* clean GaN (10-10) facet, reaction C3H8(g) → CH(CH3)2* + H* (dissociative adsorption; CH(CH3)2 goes to the Ga atom and H to the N atom) at two top atoms that face each other across a trough (bare Ga and bare N), 1.32 nm² surface cell: RPBE//r2SCAN+rVV10 (remark: not checked against measurements) adsorption energy before reaction (negative if bound) 0.20 eV, energy of the product relative to the separated reactants -0.18 eV